Calculated properties

Task: estimate the rev-vdW-DF2 result for NH₂NH on Ru(0001) with 5.9 preadsorbed O atoms per nm² (slab cell with a surface area of 1.02 nm²).
Answer: smallest bond length between N of the adsorbate and Ru of the surface 2.08 Å, intra-adsorbate N–H bond length 1.03 Å and length of the N–N bond in the adsorbed state 1.45 Å